Simulation summary

| crystal | symmetry | method | result |
|---|---|---|---|
| Ga3Ni4Zr | R-3m, no. 166 | r²SCAN | zirconium 4d density of states at the Fermi energy per eV per zirconium atom 0.98; nickel 3d density of states at the Fermi energy per eV per nickel atom 0.68; gallium 4s density of states at the Fermi energy per eV per gallium atom 0.052; gallium 4p density of states at the Fermi energy per eV per gallium atom 0.28 |
| Nb3CaSr4O12 | Im-3m, no. 229 | r²SCAN | strontium 4d density of states at the Fermi energy per eV per strontium atom 0.054; calcium 3d density of states at the Fermi energy per eV per calcium atom 0.18; niobium 4d density of states at the Fermi energy per eV per niobium atom 1.41; oxygen 2p density of states at the Fermi energy per eV per oxygen atom 0.073 |
| MgPd5As2 | C2/m | r²SCAN | palladium 4d density of states at the Fermi energy per eV per palladium atom 0.29; arsenic 4s density of states at the Fermi energy per eV per arsenic atom 0.074; arsenic 4p density of states at the Fermi energy per eV per arsenic atom 0.49 |
| ordered TiNiCuGa0.5Al0.5 | P-4m2, no. 115 | r²SCAN | titanium 3d density of states at the Fermi energy per eV per titanium atom 0.84; nickel 3d density of states at the Fermi energy per eV per nickel atom 0.38; copper 3d density of states at the Fermi energy per eV per copper atom 0.15; gallium 4s density of states at the Fermi energy per eV per gallium atom 0.011; gallium 4p density of states at the Fermi energy per eV per gallium atom 0.19; aluminum 3p density of states at the Fermi energy per eV per aluminum atom 0.23 |
| Ta2Fe3S8 | Pbam, no. 55 | r²SCAN | iron 3d density of states at the Fermi energy per eV per iron atom 0.43; tantalum 5d density of states at the Fermi energy per eV per tantalum atom 0.059; sulfur 3p density of states at the Fermi energy per eV per sulfur atom 0.055 |
| Rh5V | Cmmm, no. 65 | r²SCAN | vanadium 3d density of states at the Fermi energy per eV per vanadium atom 0.42; rhodium 4d density of states at the Fermi energy per eV per rhodium atom 0.70 |
| ordered TaGa1.5Al1.5 | P-4m2, no. 115 | r²SCAN | tantalum 5d density of states at the Fermi energy per eV per tantalum atom 0.40; gallium 4s density of states at the Fermi energy per eV per gallium atom 0.002; gallium 4p density of states at the Fermi energy per eV per gallium atom 0.048; aluminum 3p density of states at the Fermi energy per eV per aluminum atom 0.023 |
| Mg2HfZr | P4mm | r²SCAN | hafnium 5d density of states at the Fermi energy per eV per hafnium atom 0.67; zirconium 4d density of states at the Fermi energy per eV per zirconium atom 0.71 |
| GdYRu2Si4 | Pm | r²SCAN | gadolinium 5d density of states at the Fermi energy per eV per gadolinium atom 0.54; gadolinium 4f density of states at the Fermi energy per eV per gadolinium atom 0.046; yttrium 4d density of states at the Fermi energy per eV per yttrium atom 0.55; ruthenium 4d density of states at the Fermi energy per eV per ruthenium atom 0.40; silicon 3p density of states at the Fermi energy per eV per silicon atom 0.20 |
| Al2Ag2Ca | P4/nmm, no. 129 | r²SCAN | calcium 3d density of states at the Fermi energy per eV per calcium atom 0.47; silver 4d density of states at the Fermi energy per eV per silver atom 0.067; aluminum 3p density of states at the Fermi energy per eV per aluminum atom 0.63 |
| InVNb2 | P4/mmm, no. 123 | r²SCAN | niobium 4d density of states at the Fermi energy per eV per niobium atom 0.62; vanadium 3d density of states at the Fermi energy per eV per vanadium atom 0.60; indium 5s density of states at the Fermi energy per eV per indium atom 0.008; indium 5p density of states at the Fermi energy per eV per indium atom 0.15 |
| PdNi8Sc3 | R3m, no. 160 | r²SCAN | scandium 3d density of states at the Fermi energy per eV per scandium atom 0.52; nickel 3d density of states at the Fermi energy per eV per nickel atom 0.82; palladium 4d density of states at the Fermi energy per eV per palladium atom 0.24 |
| AlAgCuZr | F-43m, no. 216 | r²SCAN | zirconium 4d density of states at the Fermi energy per eV per zirconium atom 0.73; copper 3d density of states at the Fermi energy per eV per copper atom 0.073; silver 4d density of states at the Fermi energy per eV per silver atom 0.061; aluminum 3p density of states at the Fermi energy per eV per aluminum atom 0.20 |
| Au3SrSb | Cmcm, no. 63 | r²SCAN+rVV10 | strontium 4d density of states at the Fermi energy per eV per strontium atom 0.36; gold 5d density of states at the Fermi energy per eV per gold atom 0.11; antimony 5s density of states at the Fermi energy per eV per antimony atom 0.037; antimony 5p density of states at the Fermi energy per eV per antimony atom 0.62 |
| In5Ag3Ca2 | Cmc2_1, no. 36 | r²SCAN | calcium 3d density of states at the Fermi energy per eV per calcium atom 0.35; silver 4d density of states at the Fermi energy per eV per silver atom 0.045; indium 5s density of states at the Fermi energy per eV per indium atom 0.066; indium 5p density of states at the Fermi energy per eV per indium atom 0.41 |
| EuSi2 | I4_1/amd, no. 141 | r²SCAN | europium 5d density of states at the Fermi energy per eV per europium atom 0.24; europium 4f density of states at the Fermi energy per eV per europium atom 0.38; silicon 3p density of states at the Fermi energy per eV per silicon atom 0.13 |